Formula	Space group	System	Functional	Formation energy [eV]
RbMg4Sb3	P4/mmm	neutral missing Sb atom (4-fold site), 32-atom cell, from the pure elements	MACE-MPA-0 (machine-learned potential)	2.1